Calculated properties

When Ta₄BC (P2/m, No. 10) is calculated with r2SCAN meta-GGA, the unscreened plasma energy of free electrons is 4.13 eV, the least unscreened plasma energy over polarisations is 3.89 eV, the lowest plasmon is 21.92 eV, the sunlight absorbed by an opaque piece is 47 %, the daylight through a 10 nm film is 22 % and the width of hyperbolic range is 0.00 eV. When CaAgAl₃ (I4mm, No. 107) is calculated with r2SCAN meta-GGA, the unscreened plasma energy of free electrons is 5.40 eV, the least unscreened plasma energy over polarisations is 4.92 eV, the lowest plasmon is 12.70 eV, the plasmonic quality −ε1/ε2 at 633 nm is 0.00, the sunlight absorbed by an opaque piece is 40 % and the daylight through a 10 nm film is 21 %. When HoPdTl (P-62m) is calculated with r2SCAN meta-GGA, the unscreened plasma energy of free electrons is 3.66 eV, the least unscreened plasma energy over polarisations is 2.81 eV, the lowest plasmon is 11.52 eV, the sunlight absorbed by an opaque piece is 44 %, the daylight through a 10 nm film is 24 % and the width of hyperbolic range is 0.00 eV. When SrCa2Ga2 (P4/mbm) is calculated with r2SCAN meta-GGA, the unscreened plasma energy of free electrons is 3.29 eV, the least unscreened plasma energy over polarisations is 2.37 eV, the lowest plasmon is 10.93 eV, the plasmonic quality −ε1/ε2 at 633 nm is 0.52, the sunlight absorbed by an opaque piece is 38 % and the daylight through a 10 nm film is 30 %. We ran r2SCAN meta-GGA on Sc₂ZrZnC (P4/mmm, No. 123) and found that its unscreened plasma energy of free electrons is 1.96 eV, its least unscreened plasma energy over polarisations is 1.87 eV, its lowest plasmon is 15.28 eV, its sunlight absorbed by an opaque piece is 53 %, its daylight through a 10 nm film is 24 % and its width of hyperbolic range is 0.00 eV. We ran r2SCAN meta-GGA on LaPtAuIn2 (P4/nmm) and found that its unscreened plasma energy of free electrons is 4.53 eV, its least unscreened plasma energy over polarisations is 2.92 eV, its lowest plasmon is 10.90 eV, its plasmonic quality −ε1/ε2 at 633 nm is 0.39, its sunlight absorbed by an opaque piece is 38 % and its daylight through a 10 nm film is 36 %. We ran r2SCAN meta-GGA on Y2MgCo2 (P4/mbm) and found that its unscreened plasma energy of free electrons is 2.10 eV, its least unscreened plasma energy over polarisations is 1.96 eV, its lowest plasmon is 13.00 eV, its plasmonic quality −ε1/ε2 at 633 nm is 0.13, its sunlight absorbed by an opaque piece is 40 % and its daylight through a 10 nm film is 22 %. We ran r2SCAN meta-GGA on NbNi₆In (P4/mmm, No. 123) and found that its unscreened plasma energy of free electrons is 2.33 eV, its least unscreened plasma energy over polarisations is 2.20 eV, its lowest plasmon is 14.42 eV, its plasmonic quality −ε1/ε2 at 633 nm is 0.45, its sunlight absorbed by an opaque piece is 34 % and its daylight through a 10 nm film is 17 %. When La₃Ni₇Zn₂ (R-3m, No. 166) is calculated with r2SCAN meta-GGA, the unscreened plasma energy of free electrons is 3.14 eV, the least unscreened plasma energy over polarisations is 2.44 eV, the lowest plasmon is 11.92 eV, the plasmonic quality −ε1/ε2 at 633 nm is 0.20, the sunlight absorbed by an opaque piece is 39 % and the daylight through a 10 nm film is 23 %. When CrGaAl (P4₂/mmc, No. 131) is calculated with r2SCAN meta-GGA, the unscreened plasma energy of free electrons is 2.79 eV, the least unscreened plasma energy over polarisations is 2.15 eV, the lowest plasmon is 15.49 eV, the sunlight absorbed by an opaque piece is 54 %, the daylight through a 10 nm film is 18 % and the width of hyperbolic range is 0.00 eV. We ran r2SCAN+rVV10 on bismuth phosphide (BiP) (C2/m, No. 12) and found that its unscreened plasma energy of free electrons is 5.67 eV, its least unscreened plasma energy over polarisations is 3.60 eV, its lowest plasmon is 15.25 eV, its plasmonic quality −ε1/ε2 at 633 nm is 0.21, its sunlight absorbed by an opaque piece is 38 % and its daylight through a 10 nm film is 31 %. We ran r2SCAN meta-GGA on La₄MgIn₃ (I4/mmm, No. 139) and found that its unscreened plasma energy of free electrons is 2.42 eV, its lowest plasmon is 11.29 eV, its plasmonic quality −ε1/ε2 at 633 nm is 0.03, its sunlight absorbed by an opaque piece is 41 %, its daylight through a 10 nm film is 21 % and its width of hyperbolic range is 0.00 eV. We ran r2SCAN meta-GGA on Sr₂Pd₄SnSi₃ (P-4m2, No. 115) and found that its unscreened plasma energy of free electrons is 4.93 eV, its least unscreened plasma energy over polarisations is 3.15 eV, its lowest plasmon is 13.22 eV, its plasmonic quality −ε1/ε2 at 633 nm is 0.98, its sunlight absorbed by an opaque piece is 32 % and its daylight through a 10 nm film is 40 %. When SrAu11Zn (C2/m) is calculated with r2SCAN meta-GGA, the unscreened plasma energy of free electrons is 5.51 eV, the least unscreened plasma energy over polarisations is 4.90 eV, the plasmonic quality −ε1/ε2 at 633 nm is 1.2, the sunlight absorbed by an opaque piece is 29 %, the daylight through a 10 nm film is 39 % and the width of hyperbolic range is 0.00 eV. When TiCrSi (P-62m, No. 189) is calculated with r2SCAN meta-GGA, the unscreened plasma energy of free electrons is 1.49 eV, the least unscreened plasma energy over polarisations is 1.14 eV, the lowest plasmon is 19.69 eV, the sunlight absorbed by an opaque piece is 45 %, the daylight through a 10 nm film is 19 % and the width of hyperbolic range is 0.00 eV. We ran r2SCAN meta-GGA on Co2FeGa (P4/mmm) and found that its unscreened plasma energy of free electrons is 3.99 eV, its least unscreened plasma energy over polarisations is 0.91 eV, its lowest plasmon is 16.32 eV, its sunlight absorbed by an opaque piece is 42 %, its daylight through a 10 nm film is 15 % and its width of hyperbolic range is 0.30 eV.